Ca₄ScNb₃N₈ [R3̄m]; DFT (r2SCAN); C11: 398 GPa; C12: 94.1 GPa; C13: 91.1 GPa; C33: 389 GPa; C44: 138 GPa; C14: -12.0 GPa
Y₈Bi₃SbTe₄ [R3̄m]; r2SCAN+rVV10; plasma frequency ωp: 4.19 eV; root mean square (RMS) electron velocity on the Fermi surface: 7.18 ×10⁵ m/s; λ × ρ0: 20.8 ×10⁻¹⁶ Ω m²; ωp,min: 4.15 eV; maximum plasma energy ħω_p: 4.29 eV; ρλ product along the best axis: 20.1 ×10⁻¹⁶ Ω m²
RbNpO₃ [Pm3̄m]; r2SCAN+U; formation energy from the elements: -2.90 eV/atom
Hg2GaBr [P21/m]; r2SCAN+rVV10; DOS at the Fermi level (SOC included): 0.13 per eV per atom